First-principles data

| Crystal | Space group | Case | Functional | Remark | Computed minimum direct band gap [eV] |
|---|---|---|---|---|---|
| TaNbV2O10 | Amm2 | - | GGA-PBE | - | 1.651 |
| CaPbHfTiO6 | Pm | - | HSE06 | doubtful: the cell's symmetry or starting geometry may have kept it from a lower structure | 4.361 |
| ordered Ge0.5Si0.5O2 | Imm2 | at p = 5 GPa | r²SCAN | - | 4.985 |
| YScInN3 | C2/m | - | MS2 | - | 1.322 |
| ZrSi2O6 | C222 | at p = 4 GPa | HSE03 | - | 6.720 |
| BaPbZr2O6 | Pmm2 | - | HSE06@PBE | - | 5.006 |
| BiSb7Te12 | R3m | (0001) biaxial strain, ε = +1% | r2SCAN+rVV10 | doubtful: the gap is so narrow that the bands may be crossed or inverted | 0.027 |
| Mg2GeSiN4 | Pc | +3.6% uniaxial strain parallel to [100] | HSE06@PBE | - | 4.831 |